Computed values

At the HSE06 on r²SCAN geometries level, an H atom (neighbours In at 1.72 Å (which has 4 O); nearest O at 2.46 and 2.97 Å) at interstitial H (charge -1; as H on metal; nearest metals In at 1.7 Å, Zn at 2.7 Å, In at 2.7 Å, Zn at 3.9 Å and Ga at 3.9 Å) in a-InGaZnO₄ (low density, 5.53 g/cc) (remark: such values missed their lab check, which had only other elements; a learned potential made the glass; usually not the lowest form at this charge; includes a lasting rearrangement of the glass) shows a ²H QCC (C_Q) of 0.056 MHz and a η_Q of 0.05.